First-principles data

| crystal | symmetry | method | result |
|---|---|---|---|
| CdF6MgMn | P-31c | r²SCAN+U | electron density-of-states effective mass 0.54 m₀; 300 K effective density of conduction-band states NC 1e+19 per cm³; energy separation to the next conduction band of the same spin 1.49 eV; density of states effective mass of holes 33 m₀; Nv at room temperature 4.7e+21 per cm³; ΔE to next VB (same spin) 0.00 eV |
| Sn3Sr2 | Immm | r2SCAN | 5s-projected electron count per Sn site in the occupied bands 1.6; occupied Sn 5s band center relative to the Fermi level -7.01 eV; 5p-projected electron count per Sn site in the occupied bands 3.2; occupied Sn 5p band center relative to the Fermi level -2.06 eV |
| Sc6PN2S3 | C2/m | r2SCAN | stiffness coefficient c11 243 GPa; stiffness coefficient c12 50.3 GPa; stiffness coefficient c13 66.2 GPa; stiffness coefficient c22 246 GPa; stiffness coefficient c23 81.9 GPa; stiffness coefficient c33 226 GPa |
| Cs3RhCl7 | P4/mbm | r²SCAN+rVV10 | formation energy -1.7 eV atom⁻¹ |
| AcMgIO6 | P312 | r2SCAN | ab-plane effective electron mass 0.63 m₀; conduction-band effective mass along c 0.56 m₀ |
| BaFeGdNiO5 | P4mm | r²SCAN+U | 5p-projected electron count per Ba site in the occupied bands 5.9; centre of gravity of the occupied Ba 5p states with respect to the top of the valence band -11.98 eV; 5d-projected electron count per Gd site in the occupied bands 1.2; centre of gravity of the occupied Gd 5d states with respect to the top of the valence band -3.77 eV; 4f-projected electron count per Gd site in the occupied bands 7.1; centre of gravity of the occupied Gd 4f states with respect to the top of the valence band -3.47 eV |
| AgZn | Cmcm | r2SCAN | ε2 at 3 eV excluding the intraband (Drude) term 11; ε2 at 5 eV excluding the intraband (Drude) term 3.2 |
| Sr8AuGa2 | Cm | r2SCAN | plasma frequency 1.35 eV; rms band velocity at the Fermi level 2.26 ×10⁵ m/s; ρλ 67.3 ×10⁻¹⁶ Ω m²; lowest plasma frequency ωp 1.24 eV; ωp,max 1.44 eV; ρλ product along the best axis 58.4 ×10⁻¹⁶ Ω m² |
| AuCr4GaS8 | F-43m | r2SCAN | band gap pressure coefficient -12.4 meV/GPa; calculated volume deformation potential of the band gap aV 1.19 eV; log-log slope of magnetic moment versus volume 0.43; bulk modulus (K) 96.0 GPa |
| Mn2O5V | C2/c | r²SCAN+U | hull distance 35 meV atom⁻¹; D_calc 4.06 g/cc |
| B2S6SnSr | R-3 | r2SCAN | calculated Eg^dir (with SOC) 1.60 eV |
| Sc2Au4Zn5 | Fmmm | r2SCAN | stiffness coefficient c44 15.8 GPa; stiffness coefficient c55 43.0 GPa; stiffness coefficient c66 49.4 GPa |
| Ag2Cu3Zn4 | C2/m | r2SCAN | stiffness coefficient c44 60.8 GPa; stiffness coefficient c55 29.2 GPa; stiffness coefficient c66 62.8 GPa; stiffness coefficient c15 27.1 GPa; stiffness coefficient c25 -2.5 GPa; stiffness coefficient c35 -21.1 GPa |
| AuLa2N | Cmcm | r2SCAN | V/N 22 A^3/atom |
| In2NaPaTe4 | P2/m | r²SCAN+rVV10 | 5s-projected electron count per Te site in the occupied bands 1.7; occupied Te 5s band center relative to the Fermi level -11.13 eV; 5p-projected electron count per Te site in the occupied bands 4.4; occupied Te 5p band center relative to the Fermi level -2.67 eV |
| H6Na4Os | R-3c | r2SCAN | me* 0.68 m₀ |
| AuBiSnTe3 | P21/m | r²SCAN+rVV10 | D_calc 8.16 g/cc |
| ScNb2Co9 | R-3m | r2SCAN | scandium site moment -0.34 μB; niobium site moment 0.05 μB |
| Mg14GaSn | P4/mmm | r2SCAN | plasma frequency 6.44 eV; rms band velocity at the Fermi level 9.61 ×10⁵ m/s; ρλ 12.0 ×10⁻¹⁶ Ω m²; lowest plasma frequency ωp 6.33 eV; ωp,max 6.67 eV; ρλ product along the best axis 11.4 ×10⁻¹⁶ Ω m² |
| AcNa9S12Si4 | C2 | r2SCAN | average Bader charge of Na 0.87 e; average Bader charge of Ac 2.12 e; average Bader charge of Si 2.00 e; average Bader charge of S -1.49 e |
| Cs3F9KZn2 | P-3m1 | HSE06 | highest Zn on-site moment magnitude within atom-centered spheres 0.12 μB; highest F on-site moment magnitude within atom-centered spheres 0.11 μB |
| Ac2At2Ge | R-3m | r²SCAN + SOC | r2SCAN-calculated gap including spin-orbit effects 0.55 eV |
| MnTa5 | C2/m | r2SCAN | net spin moment 0.0 Bohr magnetons per atom |
| Lu2O2(SO4) | C2/c | r2SCAN | me* 1.00 m₀ |